DFT results

tetragonal ordered NaAgBr$_{1.5}$I$_{0.5}$ (space group P4/mmm, #123); DFT-PBEsol (remark: doubtful: the cell and its end members may not have kept one structure); mixing energy relative to Na$_4$Br$_3$I and Ag$_4$Br$_3$I in the Pm$\bar{3}$m structure: 26.48 meV/atom